Computed values

Calculations on the (010) surface of Cs2HOCl [P21/m, No. 11] (9.3 Å thick layer) with WC (remark: doubtful: it includes the strain energy of another functional's geometry) yield a γ_surf of 0.15 J/m^2. With DFT-HSE06, we obtain for the (100) surface of Au2Sc2Mg [P4/mbm, No. 127] (11.5 Å thick layer) (remark: doubtful: it includes the strain energy of another functional's geometry) a γ_surf of 1.50 J/m^2.